[PET-OMat-S (machine-learned potential)] WS2 (tungsten disulfide), ultrathin sheet, in-plane εxx = εyy = +0.8%: energy relative to the unstrained cell = 1.922 meV/atom, mean in-plane stress, positive in tension = 1.296 N/m
[DFT-PBEsol] layered alpha-lithium aluminate, (0001) plane strained biaxially by +1.2% (remark: doubtful): birefringence (extraordinary less ordinary index) = -0.062
[DFT-PBE] rhombohedral In2PBi (R3m, rhombohedral): density = 5.923 g/cm³, mean distance to the nearest neighbour = 2.684 Å, lattice constant a = 4.506 Å, lattice constant c = 22.47 Å, mean distance from the Bi site to its 4 nearest neighbours = 2.899 Å
[DFT (LDA)] Sb3InSe2Te4, ultrathin sheet (remark: doubtful): ionization energy = 5.2 eV